Q: What does rev-vdW-DF2 give for the Al(CH3)2ClI* → Al(CH3)2I* + Cl* step on the (001) face of Al/Cu-terminated η2-CuAl, indexed with b < c < a?
A: The Al-Cl bond length in the transition state (breaking bond) is 2.81 Å, the absolute value of the transition-state imaginary frequency, frozen slab is 115 1/cm, the net Bader charge on the adsorbate in the activated complex is -0.96 e and the ZPE difference between transition state and initial state is -0.02 eV.

Q: What does PBE0-D3(BJ)/SMD//B3LYP-D4 give for the aqueous OH⁻ etch step that cleaves the Si-H bond of SiH(NH2)2-H (a cluster representing H-rich nitride or polysilazane) (3 further explicit waters, etchant at 1 mol/L, associative path) (remark: this method missed its lab check)?
A: The Gibbs free energy of the reactant complex relative to the separated reactants at 25 °C is 30.4 kJ/mol, the activation free energy ΔG‡ from the isolated reactants to TS1 at 25 °C (H transfer with formation of the Si-O bond) is 55.6 kJ/mol, the G(first intermediate, adduct) − G(separated reactants) at 25 °C is 23.3 kJ/mol, the G_rel(TS2) at 25 °C (Si–H bond rupture, isolated reactants = 0) is 50.3 kJ/mol, the relative free energy of the bond-cleaved second intermediate bearing a new group on its center (25 °C, sum of isolated reactants set to zero) is 7.0 kJ/mol and the G(TS3, H transfer) − G(isolated reactants) at 25 °C is 16.1 kJ/mol.

Task: estimate the DD-PBE0 on HSE06 geometries result for S on O's site in HfZrO4 (Pc) (polar orthorhombic phase, Hf and Zr in alternate (001) planes, charge +1, spin 1/2, on the O site with 2 Hf and 1 Zr at a mean 2.11 Å, about C1 symmetry, nucleus: O with 2 Hf at 2.05 to 2.26 Å and 1 Zr at 2.17 Å, 2.74 Å from the atom with the most spin) (remark: this charge is never the stable one).
Answer: Fermi contact hyperfine coupling a_iso of ¹⁷O -27.0 MHz, A_dip(¹⁷O) (A∥ = A_iso + 2A_dip) -18.0 MHz, ¹⁷O quadrupole coupling constant 2.05 MHz and N↑ − N↓ in the atom's Voronoi cell 0.111 electrons

Task: estimate the r2SCAN result for decohesion between adjacent (0001) planes in GeTe (germanium telluride) (R3m) (polar rhombohedral structure) (remark: this method missed its lab check; may depend on the slab's thickness; leaves out plastic flow and lattice trapping).
Answer: mode I critical stress intensity factor from the Griffith criterion, minimized over crack-front directions 0.14 MPa m^0.5 and Griffith fracture toughness K_Ic (max. over crack front orientations) 0.143 MPa m^0.5